First-principles data

At the LC-ωPBE-D3(BJ)/SMD//B3LYP-D4 level, aqueous Si-Si hydrolysis in SiGe modeled as the SiH₂(OH)-Si(SiH₃)₂GeH₃ cluster (in neat water with 3 additional explicit waters, direct route without adduct formation) (remark: this method missed its lab check; the change with temperature is unreliable) shows a log10(k_Eyring/s⁻¹) per bond at 80 °C in pure water of -1.7 and a log10(k_Eyring/s⁻¹) per bond at 160 °C in pure water of -0.6. According to DFT-r2SCAN, an O atom (bonded to 2 In and 1 Ga; 3.88 Å from the defect) at an O vacancy (charge 0; the missing O was bonded to 1 In, 1 Ga and 2 Zn; nearest metals Ga at 1.6 Å, In at 1.7 Å, Zn at 2.4 Å, Zn at 2.5 Å and Zn at 3.5 Å) in amorphous 4:1:1 indium-gallium-zinc oxide (remark: not checked against measurements; a learned potential made the glass; with the core hole its sign may differ) has an O 1s binding energy shift in the initial-state approximation, relative to the O mean in the pristine film of -0.37 eV and a defect-induced initial-state shift in the O 1s binding energy of the same atom of -0.03 eV. According to rev-vdW-DF2, Cr23C6-type Ni₂₃B₆ (remark: not checked against measurements) has a harmonic formation enthalpy at 298 K of -0.195 eV per atom. According to a collision-limit estimate on CCSD(T)//PBE0-D3(BJ), the gas-phase reaction TeMe(SH) → TeMe + SH (remark: not checked against measurements; spin-orbit coupling is treated only roughly) has an upper bound on log10(k∞/s⁻¹) at 200 °C of -7.0, an upper bound on log10(k∞/s⁻¹) at 300 °C of -2.8 and an upper bound on log10(k∞/s⁻¹) at 400 °C of 0.0. At the CCSD(T)//PBE0-D3(BJ) level, the gas-phase reaction ZnMe(NHMe) → ZnHMe + HN=CH2 (remark: not checked against measurements) shows an enthalpy change of the reaction at 298 K of 120.3 kJ mol⁻¹. At the PBEsol on r²SCAN+rVV10 geometries level, perovskite SrTiO3 with 2 Sc for Ti and 1 O vacancy in 8 formula units (lowest arrangement found, stress-free, space group P1, pseudocubic axes a ≤ b ≤ c) (remark: not checked against measurements) shows an average Born effective charge of Ti along the a axis of 6.35 e, a bb component of the Born effective charge tensor averaged over Ti sites of 6.46 e, a Born effective charge along c averaged over all Ti ions of 5.49 e, an average Born effective charge of O along the a axis of -2.94 e, a bb component of the Born effective charge tensor averaged over O sites of -2.98 e and a Born effective charge along c averaged over all O ions of -2.78 e. According to B2GP-PLYP-D3(BJ)//ωB97X-D3(BJ), the gas-phase dissociation Ta(NEt)H3 → TaH3 + NEt (remark: not checked against measurements) has a bond dissociation energy at 0 K of 6.88 eV. At the r²SCAN+rVV10//rev-vdW-DF2 level, the step in which surface-bound Al(N(CH₃)₂)2 and TiCl₄ react to leave Al(N(CH₃)₂)2Cl and TiCl₃ bound to the aluminum-terminated (110) face of gamma-TiAl (remark: this method puts whole depositions too far uphill; the energy of spin polarization is rev-vdW-DF2's; the slab's lower magnetic state isn't used) shows a reaction energy E_rxn, non-interacting separate adsorbates of 0.16 eV. According to harmonic transition-state theory on RPBE//rev-vdW-DF2, the reaction of adsorbed Al(CH₃)₂ with adsorbed WCl₅ to form adsorbed Al(CH₃)₂Cl and WCl₄ on W(110) (remark: close to its periodic image, so may depend on the cell's size; only an estimate, as no saddle converged; further bonds break past the saddle) has a log10 of the forward reaction rate per site in s⁻¹ at unit coverages and 200 °C of 8.7, a log10 of the forward reaction rate per site in s⁻¹ at unit coverages and 300 °C of 9.3, a log10 of the forward reaction rate per site in s⁻¹ at unit coverages and 400 °C of 9.7 and a log10 of the reverse rate coefficient in s⁻¹ per surface site at 300 °C, for unit coverages of the reacting species of 5.9. At the harmonic transition-state theory on optB88-vdW//rev-vdW-DF2 level, the surface step Nb(CH₃)(ads) → Nb(ads) + CH₃(ads) on NbSi₂(101̄2) with Si termination (remark: the same calculation in rev-vdW-DF2 missed its lab check on barriers; the surface itself rearranges; the saddle has no imaginary mode on a rigid slab; an earlier saddle may be higher; the saddle is mainly another motion than the bond's breaking) shows a log10 of the reverse rate coefficient in s⁻¹ per surface site at 300 °C, for unit coverages of the reacting species of 8.2. At the DFT-r2SCAN level, a Zn atom (bonded to 4 O at 1.93 to 2.04 Å) in amorphous 1:3:6 indium-gallium-zinc oxide (undefected host, quenched structure no. 1) (remark: such values missed their lab check; a learned potential made the glass) shows a QCC C_Q for Zn-67 of -15.0 MHz and an asymmetry parameter of the nuclear quadrupole interaction of 0.60. According to PBE0-D3(BJ), gaseous SbCl2(NEt2) has a min. d(Sb-Cl) (central atom–ligand) of 2.360 Å, a d_max(Sb-Cl), center to ligand of 2.370 Å, a Sb-N bond length (central atom to ligand) of 1.974 Å, a central Sb atomic charge from intrinsic atomic orbitals of 1.08 e and a Bader charge of the central Sb atom of 1.61 e. According to r²SCAN+rVV10, Al(NMe2)3 adsorbed on a free monolayer of MoS2 (non-dissociative adsorption, θ = 0.72 nm⁻²) has a q_ads (Bader, net) of 0.06 e and a vacuum level shift upon adsorption of -0.24 eV. At the transition-state theory on optB88-vdW//r²SCAN+rVV10 level, the reaction N-H* + MoO2Cl2 → N-MoO2Cl* + HCl at a full inhibitor layer of trichloro(propyl)silane (bound by Si(nPr)Cl3 + H* → SiC3H7Cl2* + HCl; 2.6 per nm²) on amorphous Si₃N₄, surface groups: 4.3 NH₂/nm² + 4.3 NH/nm² (surface cell area 1.16 nm², p = 10 Pa) (remark: not checked against measurements; from a constrained structure, not a true saddle; its edge-sharing tetrahedra may be unusually reactive; one patch of a glass that a learned potential made; the products lie above the transition state; the slab has a lower form; with estimated vibrations) shows an activation energy for reaction out of the adsorbed state from the Arrhenius equation at 400 °C of 1.06 eV, a log10 of the forward rate constant from the adsorbed state (s⁻¹) at 400 °C of 4.5 and a base-10 logarithm of the reactive sticking coefficient, 400 °C of -8.0. According to DFT-PBEsol, Ni-doped monoclinic HfO₂ (P21/c) with Ni on 6.25% of cation sites and charge-compensating vacancies on 3.12% of O sites (relaxed lattice parameters and positions (zero stress), one Hf₃₀Ni₂O₆₂ SQS, no configurational averaging) (remark: not checked against measurements) has an orientationally averaged ε_∞ of 5.01. According to DFT-r2SCAN, an O atom (bonded to 2 Ga and 1 Zn; 3.09 Å from the defect) at an O vacancy (charge +2; the missing O was bonded to 2 In and 1 Ga; nearest metals Ga at 2.0 Å, Ga at 2.4 Å, In at 2.4 Å, In at 3.0 Å and Ga at 3.0 Å) in amorphous 1:3:2 indium-gallium-zinc oxide (remark: not checked against measurements; a learned potential made the glass; includes a lasting rearrangement of the glass; without the cell's charged background, about 0.2 eV higher per unit of positive charge; with the core hole its sign may differ) has an O 1s binding energy shift in the initial-state approximation, relative to the O mean in the pristine film of 0.54 eV and a defect-induced initial-state shift in the O 1s binding energy of the same atom of 0.20 eV. At the ωB97M-V//ωB97X-D3(BJ) level, gaseous OsI3⁻ (quintet, anion of: osmium triiodide) shows a ΔE_elec(triplet − quintet) of 0.51 eV. At the B3LYP-D4/C-PCM with no outer waters level, [Ir(OH)₅(H₂O)]2- in aqueous media (octahedral, spin multiplicity 1) shows an O–H bond length of the H with the most positive partial charge of 0.974 Å, a zero point energy E_ZP of 232.1 kJ mol⁻¹ and an Ir coordination number of 6. At the HSE06 on r²SCAN geometries level, an In atom (bonded to 6 O at 2.08 to 2.57 Å) in a-In₂O₃ (undefected host, quenched structure no. 4) (remark: such values missed their lab check, which had only other elements; a learned potential made the glass) shows a ¹¹⁵In NQCC (C_Q) of -218 MHz. At the HSE06-D3(BJ)//r²SCAN+rVV10 level, the reaction Si-H* + Si2H6 → Si-SiH2(SiH3)* + H2 on Si(110), with one H on each top Si atom (1.25 nm² cell) (remark: not checked against measurements) shows a final-state energy with products adsorbed, relative to reactants at infinite separation of -0.42 eV, a reaction energy between isolated reactants and isolated products of -0.36 eV and a desorption energy of the gaseous by-product of 0.06 eV. According to HISS, an O-vacancy defect near the Hf₀.₅Zr₀.₅O₂(100) (orthorhombic)/SiO₂ (amorphous) interface (5.8 Å deep in the a-SiO₂ layer measured from interface 2, bonded to 2 Si) (remark: one site in one model; shallow levels aren't counted) has a most stable charge state for E_F at the valence band maximum of orthorhombic Hf₀.₅Zr₀.₅O₂ of 2 e and a preferred charge state with E_F at the bottom of the conduction band of orthorhombic Hf₀.₅Zr₀.₅O₂ of 0.00 e. According to r²SCAN+rVV10, a freestanding Hf₀.₅Zr₀.₅O₂ membrane with (101) faces and 4 cation layers, derived from the polar oIII polymorph (Pca2_1) (P ∥ c, alternating Hf/Zr planes, unpassivated) (remark: not checked against measurements) has an average cation Bader charge in cation layer 1 (counted from the positive polar surface) of 2.57 e, an average cation Bader charge in cation layer 2 (counted from the positive polar surface) of 2.65 e, an average cation Bader charge in cation layer 3 (counted from the positive polar surface) of 2.66 e and an average cation Bader charge in cation layer 4 (counted from the positive polar surface) of 2.58 e. At the ωB97X-D3(BJ) level, gaseous GeMeI3 (name: triiodo(methyl)germane) shows a zero-point vibrational energy (ZPVE) of 1.078 eV, a lowest harmonic wavenumber ν̃_min of 65 cm⁻¹ and a highest vibrational frequency in the harmonic approximation of 3184 cm⁻¹. At the RPBE-D3//r²SCAN+rVV10 level, H₂O adsorbed at the bare (001) face of monoclinic HfO₂ (non-dissociative adsorption, θ = 0.95 nm⁻²) (remark: the surface is metastable, as it has a lower form; at best metastable, as a reacted form is lower in r2SCAN+rVV10) shows a ΔE_ads (negative means binding) of -1.13 eV. According to optB88-vdW//rev-vdW-DF2, AlO* → Al* + O* on Ru(0001) (remark: the same calculation in rev-vdW-DF2 missed its lab check) has a reaction barrier measured from the adsorbed reactant of 0.39 eV. At the DFT-r2SCAN level, Ag at the Σ19 (331)[1-10] symmetric tilt grain boundary in fcc Cu (0.9 solute atoms per nm²) (remark: this method missed its lab check) shows a segregation energy at the most stable site, relative to the most stable site in bulk Cu (negative = bound) of -0.34 eV. According to ωB97X-D3(BJ), the RuCl₂(CO)₃ + SiH₄ → Ru(SiH₃)Cl(CO)₃ + HCl silylation transition state in the gas phase (singlet-state reaction) has an absolute value of the imaginary frequency of 851 cm⁻¹, a bond length d_Ru–H of the additional bond between the two reacting species of 1.75 Å, a Ru–H Mayer BO (additional inter-reactant bond) of 0.29 and a total Hirshfeld charge of the reactant 1 fragment of -0.02 e. According to ωB97M-V without VV10//ωB97X-D3(BJ), gaseous TaF2(OH) (name: difluoro(hydroxo)tantalum) has a dipole moment μ of 2.77 D. At the DFT (LDA) level, Hf₀.₅Zr₀.₅O₂:Ti (3.12 cat%) in the monoclinic P21/c phase (relaxed lattice parameters and positions (zero stress), one Zr₁₆Hf₁₅TiO₆₄ SQS, no configurational averaging) shows a direction-averaged clamped-strain static permittivity of 19.0, an ε_min^S (static, smallest principal value) of 15.3, an intermediate principal static dielectric constant at constant strain of 19.8 and a highest principal static k value at fixed strain of 21.9. According to DFT-HSE06, Li1 S6 Ti3 in No. 164 (r2SCAN-relaxed structure) (remark: without dispersion, so weakly bound layers or chains may lie too far apart) has a specific Sharvin conductance, (0001) plane of 0.0269 ×10¹⁵ S/m², a specific Sharvin conductance, (101̄0) plane of 0.301 ×10¹⁵ S/m², a specific Sharvin conductance, (112̄0) plane of 0.302 ×10¹⁵ S/m² and a specific Sharvin conductance, (101̄1) plane of 0.297 ×10¹⁵ S/m². According to binary-encounter-Bethe (BEB) theory on Hartree-Fock orbitals with an ωB97M-V threshold, gaseous GeCl3Br (name: bromotrichlorogermane) (remark: not checked against measurements) has a total electron ionization (EI) cross-section maximum of 15.2 Å² and an electron energy at the ionization cross section maximum of 68 eV. At the ωB97M-V//ωB97X-D3(BJ) level, the unimolecular decomposition SiCl₃⁻ → Cl⁻ + SiCl₂ in vacuum (remark: not checked against measurements) shows a D(0 K) of 2.14 eV.